First-principles data

We ran DFT-r2SCAN on K4Ge3Si20 (Pm-3n) and found that its mean atomic volume is 20.6 Å³ per atom. We ran DFT-r2SCAN on OsIrSiP7 (P21) and found that its mean atomic volume is 15.8 Å³ per atom. When Zr2TaWC4 (P6_3/mmc, No. 194) is calculated with DFT-r2SCAN, the mean atomic volume is 11.7 Å³ per atom. When the (102) facet of MgMnGa2 (P4/mmm, No. 123) is calculated with DFT-r2SCAN, the E_surf is 0.84 J/m^2. When BaSr3In2O6Cl2 (P-42_1m, No. 113) is calculated with r2SCAN+rVV10, the net spin moment is 0.00 Bohr magnetons per atom. When Ag2MgSn2Cl8 (Pnn2) is calculated with r2SCAN+rVV10, without spin-orbit coupling, over all directions, the electron effective mass is 0.97 m0. We ran DFT-r2SCAN on AlTaN2 (P6_3/mmc, No. 194) and found that its volumetric mass density is 10.40 g/cc, its E_hull (compound itself excluded from the hull) is 114 meV per atom and its energy of cohesion is 6.66 eV atom⁻¹. When Mg3Co2 (P4_132, No. 213) is calculated with DFT-r2SCAN, the mean atomic volume is 15.6 Å³ per atom. When discandium trisulfide (Sc2S3) (C2/m, No. 12) is calculated with DFT-r2SCAN, the mean atomic volume is 21.9 Å³ per atom. We ran r2SCAN+rVV10 on Li6Bi7Te14 (R-3, No. 148) and found that its modulus of rigidity (G) is 18 GPa and its elastic modulus is 45 GPa. When Na2CuZnAl3Si2 (Imm2, No. 44) is calculated with DFT-r2SCAN, the net spin moment is 0.00 Bohr magnetons per atom. We ran DFT-r2SCAN on YSc2Rh (Pnma, No. 62) and found that its E_f is -0.53 eV atom⁻¹.